Q: What does DFT-HSE06 give for the (110) surface of Y5CuTe4 (I4/m) (13.4 Å thin film)?
A: The theoretical band gap is 0.00 eV.

Task: estimate the optB88-vdW result for the (010) surface of IrIn2BiO8 (Cmmm) (3.5 Å thin film) (remark: not the ground state; doubtful: the gap is so narrow that the bands may be crossed or inverted).
Answer: theoretical band gap 0.03 eV

Task: estimate the DFT-HSE06 result for Ta3Nb3Mo2 (R-3m).
Answer: theoretical band gap 0.00 eV

Q: What does DFT-PBEsol give for the (311) surface of face-centered cubic Pt (5.9 Å thin film)?
A: The theoretical band gap is 0.00 eV.
Experiment gives bulk Pt (Fm-3m) a band gap of 0 eV (a metal, no gap).